Calculated properties

formula, case, functional, isotope shift of the harmonic wavenumber (¹⁵N in place of ¹⁴N at the defect's N) [cm-1]
Si-I, "(Ge_Si + Nᵢ) complex, charge +1, Cs symmetry, local vibrational mode: the 2nd highest of 2", r2SCAN, -21.6